DFT results

r²SCAN gives a neutral Ge-on-S antisite (4-fold site) in GeS (space group Amm2) (24-atom cell) an average DOS within approximately ±0.4 eV of the Fermi level of 0.196 states/eV per atom.
GGA-PBEsol gives the (010) Ga4CoIrSc2 surface (space group Amm2) (film thickness 6.1 Å) a specific surface energy of 1.77 J/m².
HSE06 gives the (101) scheelite lutetium orthovanadate surface (film thickness 4.5 Å) an electron affinity χ of 2.88 eV.
HSE06 predicts that a neutral Ca vacancy in Ca2Mg5Y (space group I4/mmm) (32-atom cell) has an average DOS within approximately ±0.4 eV of the Fermi level of 0.598 states/eV per atom.
PET-OMAD-S (machine-learned potential) gives substitutional gallium on the indium site (site 1 of 2) in Al4In2N5As (space group P3m1) (substituted fraction x = 1/6) a substitution energy of -1.49 eV.
r²SCAN+D3(BJ) predicts that the (100) surface of NaLaTiO4 (space group P4/nmm) (9.4 Å film) has a specific surface energy of 1.19 J/m².
r²SCAN+D3(BJ) predicts that substitutional phosphorus on the sulfur site in NaCNS (space group Pnma) (substituted fraction x = 1/8) has a substitution energy of 2.36 eV.
PBEsol+DMFT gives the (100) CuAuPtTi surface (space group I-4m2) (film thickness 7.8 Å) a maximum PM-phase persistent d-shell moment of 0.256 μB, a largest instantaneous d-shell magnetic moment of 1.629 μB and a quasi-particle mass in units of the bare band mass of 1.173.
HSE06 predicts that ordered MgTe0.5S2.5 (space group C2/c) (remark: doubtful: it includes the strain energy of another functional's geometry) has a formation energy from the elements of -0.56 eV per atom.
HSE06 gives neutral iridium on the hafnium site in Ir3HfB4 (space group P63/m) (calculated in a cell of 32 atoms) an average DOS within approximately ±0.4 eV of the Fermi level of 0.186 states/eV per atom.
HSE06 predicts that the (110) surface of Ta3W2Ru (space group P4/mmm) (4.5 Å film) has a calculated energy band gap of 0.00 eV.
r²SCAN gives a neutral magnesium vacancy defect in ZnCuPtY3Mg3 (space group P3) (calculated in a cell of 27 atoms) a mean outward NN displacement Δr around the defect of -0.007 Å and a largest displacement of a host atom of 0.151 Å.
r²SCAN+D3(BJ) predicts that the (110) Cu4As surface (space group I4/m) (film thickness 12.3 Å) (remark: doubtful: it includes the strain energy of another functional's geometry) has a specific surface energy of 1.91 J/m².
r²SCAN predicts that a neutral germanium vacancy defect (site 6 of 6) in Ge6Si5C3 (space group Cm) (calculated in a cell of 28 atoms) has an average DOS within approximately ±0.4 eV of the Fermi level of 0.092 states/eV per atom.
GGA-PBEsol gives the (110) PdNb surface (space group P4/mmm) (film thickness 11.8 Å) an E_vac − EF of 4.32 eV.
r²SCAN gives the (001) surface of Ba2Ag2S2Se (space group C2/m) (11.9 Å film) a specific surface energy of 0.34 J/m².